one-shot HSE06 on r2SCAN+rVV10 orbitals and geometries predicts that the 9-cation-layer free-standing (010) slab of C2/m θ-Al2O3 (indexed on a 11.8 × 2.9 × 5.6 Å cell, bare) (remark: not checked against measurements; the k-mesh can miss a band edge) has an ionisation energy (mean of both faces) of 8.13 eV, an electron affinity (mean of both faces) of 3.40 eV and a theoretical band gap (counting any surface states) of 4.7 eV. r²SCAN gives the Rh-F complex formed by replacing two Cu atoms with one Rh and one F in Cu [No. 225] (108-site supercell, 2.97 Å apart, on lattice sites 2.53 Å apart, sharing no host neighbours) a shortest F-Cu distance of 2.18 Å and a displacement of F off the lattice site of 0.57 Å. r2SCAN ΔSCF on r2SCAN+rVV10 geometries gives a surface Cu atom (bonded to O, and to O of the adsorbate; 0.6 Å below the adsorbate-free surface's top heavy atom) beside intact adsorbed HCOOH on bare Cu2O(111) surface (coverage 0.81 per nm²) (remark: its lab check passed, but had no case like this; another termination may be more stable; the surface is metastable, as it has a lower form; partly dissociated, with a bond stretched by over 18%; includes a rearrangement of the slab; less sure for a transition metal in a compound) a core-level Cu 2p3/2 binding-energy shift (relative to the substrate's own line) of 0.21 eV, an initial-state part of the Cu 2p3/2 shift (relative to the substrate's own line) of -0.17 eV and a final-state (screening) part of the Cu 2p3/2 shift (relative to the substrate's own line) of 0.38 eV. PBEsol on HSE06 geometries gives F on O's site next to a vacancy of O in hexagonal La2O3 [P-3m1] (charge -2, spin 3/2, on the O site with 6 La at a mean 2.73 Å and the O site with 4 La at a mean 2.39 Å, about Cs symmetry, nucleus: La with 5 O at 2.35 to 3.02 Å and 1 F at 2.91 Å, with the most spin, mean of 2 alike) (remark: hardly checked against measurements for such a metal; the ground state is unsure; the orbital term is left out, and may be large; the isotropic part lacks core polarization) an isotropic ¹³⁹La hyperfine coupling a of 37.1 MHz and an axial ¹³⁹La hyperfine coupling b (A∥ = a + 2b) of 2.50 MHz. HISS predicts that an O vacancy with added S near the interface of amorphous SiO2 on amorphous InGaZnO4 (1.6 Å into the amorphous SiO2 from interface 1) (remark: one site in one model; shallow levels aren't counted) has a stable charge with the Fermi level at the VBM of amorphous InGaZnO4 of 2 e and a stable charge with the Fermi level at the CBM of amorphous InGaZnO4 of 0.00 e. rev-vdW-DF2 predicts that the band of the C-H stretch of CH bonded to two C and two Mo (4 modes per cell) at the reacting site before the step C5H5* → C5H4* + H* (earlier: Cp is adsorbed alone) on clean Mo(110) (1.1 nm² cell) has a mean length of the stretching bonds of 1.096 Å. r2SCAN molecular dynamics gives the recoil ejection of Hf from the surface of rearranged form of bare monoclinic HfO2(001) (kick 50° from the outward normal at a random open azimuth to the Hf atom, which has 5 Hf-O bonds to the surface and lies 0.92 Å below the highest atom, 1.06 nm² cell at 0 K, one trajectory after a recoil of 41.04 eV, the departing fragment being the kicked atoms with any ligands that hung on them, less any that have broken away) (remark: may be off, as the trajectory didn't conserve energy well) a kinetic energy of the departing fragment along the normal (at 12.3 fs) of 16.02 eV, a kinetic energy of the departing fragment along the normal (at 25.65 fs) of 13.86 eV, a kinetic energy of the departing fragment along the normal (at 38.64 fs) of 10.85 eV, a kinetic energy of the departing fragment along the normal (at 54.2 fs) of 8.54 eV, a kinetic energy of the departing fragment along the normal (at 71 fs) of 6.30 eV and a kinetic energy of the departing fragment along the normal (at 90.57 fs) of 5.85 eV. r2SCAN ΔSCF on HSE06 geometries predicts that an O atom (bonded to 1 H at 1.00 Å, 2 Hf at 2.12 to 2.56 Å and 1 Zn at 2.17 Å; bonded to the added H; 1.0 Å into the amorphous HfO2 from the interface) at Al on In's site with added H (charge +1; 0.6 Å into the amorphous In3GaZn2O8 from the interface) in a stack of bilayer of a-HfO2 on top of a-In3GaZn2O8 (remark: atoms' shifts narrowly missed their lab check; one small model of the interface) has a core-level O 1s binding-energy shift (relative to the same atom without the defect) of 1.72 eV. RPBE//rev-vdW-DF2 predicts that the SiHCl3* → SiCl3* + H* step on Si-terminated Mo3Si(110) at a N(CH3)2 precoverage of 3.7 nm⁻² (1.35 nm² cell) (remark: the layer rearranges into a higher form than its reference, and a lower one may exist; the search may have missed a lower arrangement of the layer; it binds differently on the clean surface; the clean surface's value is doubtful) has an energy of the transition state less that on the clean surface, both relative to the gas of 1.21 eV. HSE06 on HSE06+D3(BJ) geometries gives an O atom (bonded to 5 Hf at 2.13 to 2.79 Å; 2.3 Å from the defect's centre; 6.1 Å into the amorphous HfO2 from the other interface) at an O vacancy (charge +2; 6.1 Å into the amorphous HfO2 from the interface) in a stack of amorphous HfO2 on single-layer MoS2 (remark: one small model of the interface; includes a wider rearrangement of the stack) an intrinsic-atomic-orbital (IAO) charge of O (ground state) of -0.83 e. rev-vdW-DF2 predicts that an ordered monolayer of the thiol C8H18S (R-SH → RS* + ½ H2, R = octyl) on clean Re(0001) (3.81 molecules per nm², 1 per cell) (remark: not checked against measurements) has a reaction energy per molecule (from the uncoated surface and the gas, negative if favourable) of -2.75 eV, a reaction energy per area (from the uncoated surface and the gas, negative if favourable) of -10.5 eV/nm² and a work function of the uncoated surface of 5.29 eV. transition-state theory on HSE06//r2SCAN+rVV10 with r2SCAN+rVV10's prefactor gives a single Cr atom adsorbed on clean MgO(100) (remark: the same calculation in r2SCAN+rVV10 missed its lab check on barriers) a rate per path of hopping in the easiest direction (25 °C) of 4.9e+08 s⁻¹, a rate per path of hopping in the easiest direction (100 °C) of 2.4e+09 s⁻¹, a rate per path of hopping in the easiest direction (250 °C) of 1.5e+10 s⁻¹ and a rate per path of hopping in the easiest direction (400 °C) of 4.1e+10 s⁻¹. LAK on r2SCAN geometries gives an H atom (neighbours Ga at 1.54 Å (which has 4 O), Ga at 2.07 Å (3 O); nearest O at 2.55 and 2.64 Å) at an O vacancy holding one H (charge -1; as H on metal; the missing O was bonded to 3 Ga; nearest metals Ga at 1.6 Å, Ga at 1.7 Å, Ga at 2.2 Å, Ga at 3.2 Å and Ga at 3.3 Å) in amorphous Ga-Zn mixed oxide with a molar Ga-to-Zn ratio of 5:1 (remark: such values missed their lab check, which had only other elements; a learned potential made the glass; metals trap two of the electrons) a quadrupole coupling C_Q of ²H of 0.092 MHz and a field-gradient asymmetry η of 0.12. r²SCAN predicts that Zr at the Ir(111)/β-Si3N4(0001) coincidence interface (substituting on the most open Ir site, one solute atom per 1.60 nm², matched at 25:3 surface cells, rotated by 30°, Si3N4 strained by 3.2% and 3.2%) (remark: not checked against measurements; an idealized interface, with no sites tried inside the Si3N4) has a segregation energy from a substitutional site in bulk Ir (negative if bound) of -1.51 eV. HSE gives S incorporated on the O sublattice in rutile SnO2 (net spin 1 μB at charge +1 and 0 μB at charge 0) (remark: one charge is never the lowest (negative U)) a transition level above valence band (+1/0) of 1.07 eV and a transition level below conduction band (+1/0) of 1.79 eV. RPBE on rescaled rev-vdW-DF2 geometries predicts that Rh in place of one Al atom 2.7 Å below the Al-terminated γ-TiAl(110) surface (indices of the four-atom cell) (remark: the same calculation in rev-vdW-DF2 missed its lab check on pure metals) has a substitution energy (Rh taken from solid Rh, Al returned to solid Al) of -0.67 eV and a segregation energy (from the like site 5.5 Å deep, negative if this site is favored) of -0.07 eV. RPBE gives N diffusion along the Σ7 (321)[-111] symmetric tilt grain boundary in bcc Ta (remark: the same calculation in r2SCAN missed its lab check) a segregation energy from its most stable site in bulk Ta (negative if bound) of -0.32 eV. HSE06 (relaxed in HSE06) predicts that the fluorine-on-oxygen substitutional defect in amorphous indium-gallium-zinc oxide (In:Ga:Zn molar ratio of 1:3:6) (at an O site originally bonded to Zn at 1.93 Å, Zn at 1.98 Å, Zn at 2.00 Å, Zn at 2.11 Å) (remark: a learned potential made the glass; not checked against measurements; one site in one model) has a Fermi level, counted upwards from the conduction band minimum, at which the ion takes two electrons and parts into a neutral O vacancy and a distant ion (charge +1) of 0.47 eV. HSE predicts that In-on-P substitution close to the interface of a pseudomorphic In0.5Ga0.5As layer on InP(001) (5.2 Å into the InP from interface 1, at a site bonded to 4 In) (remark: one site in one model; this method missed its lab check) has a transition level above valence band of In0.5Ga0.5As (+1/0) of 0.14 eV, a transition level below conduction band of In0.5Ga0.5As (+1/0) of 0.37 eV, a transition level above valence band of InP (+1/0) of 0.60 eV, a transition level below conduction band of InP (+1/0) of 0.72 eV, a transition level above valence band of In0.5Ga0.5As (0/-1) of 0.47 eV and a transition level below conduction band of In0.5Ga0.5As (0/-1) of 0.05 eV. HSE gives Sc incorporated on the Si sublattice in 3C-SiC [No. 216] (in its lowest form at each charge) (remark: not checked against measurements) a relaxation volume (charge 0) of 9.4 Å³, a slope of the formation energy with tensile biaxial strain in the (001) plane (charge 0) of -181 meV/%, a slope of the formation energy with tensile strain under uniaxial stress along [110] (charge 0, minimum over orientations) of -98 meV/% and a slope of the formation energy with tensile strain under uniaxial stress along [110] (charge 0, maximum over orientations) of -94 meV/%. ωB97X-D3(BJ) predicts that the product complex of the vapor-phase ligand redistribution WBr5 + AlH(CH3)2 → WHBr4 + Al(CH3)2Br (doublet) has an entropy at 298 K and 1 bar relative to the separated reactants of -180.4 J/(mol K), a Br-Al distance (additional bond between the two reactants) of 2.45 Å, a Br-Al Mayer bond order (additional bond between the two reactants) of 0.58, a total Hirshfeld charge on the first reactant's atoms of 0.03 e and a net spin population on the first reactant's atoms of 1.00. rev-vdW-DF2 predicts that the elementary step SiH3N(CH3)2* → N(CH3)2* + SiH3* on the Si-terminated C54-TiSi2(111) slab bearing 17.6 Ti per nm² (1.36 nm² cell) (remark: this method missed its lab check on clean surfaces' barriers; the program warned about an electronic state; the clean surface's value is doubtful) has an energy of the transition state less that on the clean surface, both relative to the gas of -1.84 eV. PBE0-D3(BJ)//ωB97X-D3(BJ) predicts that the gas-phase dissociative electron attachment e⁻ + Fe(dmbd)(CO)3 → Fe(CO)3⁻ + dmbd (dmbd: 2,3-dimethylbutadiene) (remark: not checked against measurements; the double hybrid and the other functionals disagree; a ground state's spin is unsure) has a thermochemical threshold energy at 0 K of 0.81 eV. LAK on r2SCAN geometries gives an O atom (bonded to 1 Ga and 3 Zn; 3.51 Å from the defect) at interstitial H (charge -1; as a hydroxyl; nearest metals Ga at 2.4 Å, Zn at 2.6 Å, Zn at 2.7 Å, Zn at 2.8 Å and Zn at 2.8 Å) in amorphous Ga-Zn mixed oxide with a molar Ga-to-Zn ratio of 1:5 (remark: such values missed their lab check; a learned potential made the glass; metals trap two of the electrons, and in HSE06 such forms are almost never as stable as charge +1; includes a lasting rearrangement of the glass; the sign means little, as η is near 1) a quadrupole coupling C_Q of ¹⁷O of -2.53 MHz. PW6B95-D3(BJ)//ωB97X-D3(BJ) predicts that the gas-phase oxidative addition Ir(EtCp)(CO) + H2O → IrH(EtCp)(OH)(CO) (remark: the same calculation in ωB97M-V missed its lab check on activation energies; strong spin-orbit coupling is left out) has an activation enthalpy at 298 K (from separated reactants, triplet path) of 117.9 kJ/mol. r²SCAN gives diffusion of O along the Σ11 (113)[1-10] symmetric tilt GB in fcc Au (remark: this method missed its lab check) a segregation energy from its most stable site in bulk Au (negative if bound) of -0.32 eV. rev-vdW-DF2 predicts that the band of the C-H stretch of CH2 bonded to C and two Ru (the lower in wavenumber of 2 such; 2 modes per cell) at the reacting site after the step Et* → CH2=CH2* + H* (earlier: Et is adsorbed alone) on clean Ru(0001) (1.0 nm² cell) (remark: not checked against measurements; the product may have lower forms) has an infrared intensity (per cell, field normal to the surface) of 0.7 km/mol. GGA-PBEsol gives phosphorus diffusion along the Σ=5 (001) twist boundary of face-centred cubic Rh (remark: the same calculation in r2SCAN missed its lab check) an energy of the substitutional P above the most stable state of P there of 0.00 eV, an energy of the pair of substitutional P and a vacancy on Rh sites above the most stable state of P there of 0.97 eV and an energy of the P interstitial or interstitialcy above the most stable state of P there of 0.03 eV. HSE06 on r2SCAN geometries predicts that an O atom (bonded to 3 In and 1 Zn; 3.95 Å from the defect) at an O vacancy holding two H (charge 0; as two H on metals; the missing O was bonded to 1 In, 2 Ga and 1 Zn; nearest metals Ga at 1.7 Å, Zn at 1.8 Å, In at 2.2 Å, Ga at 3.1 Å and In at 3.7 Å) in amorphous In-Ga-Zn-O (In:Ga:Zn = 2:1:1) (remark: such values missed their lab check; a learned potential made the glass) has a quadrupole coupling C_Q of ¹⁷O of 2.76 MHz. transition-state theory on PBEsol with r2SCAN+rVV10's prefactor gives a Sn adatom on Pt(100) (remark: the same calculation in r2SCAN+rVV10 missed its lab check on barriers; the prefactor is assumed, and may be tenfold off) a rate per path of exchange with a surface atom (25 °C) of 0.057 s⁻¹, a rate per path of exchange with a surface atom (100 °C) of 32 s⁻¹, a rate per path of exchange with a surface atom (250 °C) of 43000 s⁻¹ and a rate per path of exchange with a surface atom (400 °C) of 2.3e+06 s⁻¹. GGA-PBEsol gives a single Cu adatom on Al(111) with Ge in a quarter of its top layer (remark: the same calculation in r2SCAN+rVV10 missed its lab check on metal adatoms; the adatom is metastable, as it's lower once it enters or rearranges the surface; the added element's arrangement is assumed) an adsorption energy from the free atom (negative if bound) of -3.161 eV. DLPNO-CCSD(T)/CBS//B3LYP-D4 plus ωB97M-V/SMD solvation predicts that the aqueous oxidation of the Si-Si bond of SiH2(NH2)-SiH3 (a cluster model of silicon-rich nitride) by H2O2 (3 further explicit waters, etchant at 1 mol/L, an alternative to the lowest path found, multistep oxidation) (remark: this method missed its lab check; rough, as a constrained structure stands in for a saddle) has a Gibbs energy barrier at 25 °C (largest rise from the reactants or any minimum reached first) of 75.3 kJ/mol.